- L12 Pt3Sn in Pm-3m, +1% biaxial strain in the (001) plane: LDA DOS near E$_{F}$ (about ±0.2 eV) 0.291 states/eV per atom, average v$_{F}$ 3.171 10⁵ m/s
- ordered Zn$_{0.25}$Cd$_{0.75}$O in Pm-3m: LDA ΔH$_{f}$ -1.39 eV/atom
- CaF2-type PtGa$_{2}$, on the lattice of AuGa2: revPBE incompressibility 55 GPa
- Nb$_{2}$Si$_{2}$C$_{3}$ in I4/mmm: r²SCAN lowest optical phonon frequency at Γ (imaginary shown as negative) -76.05 cm^-1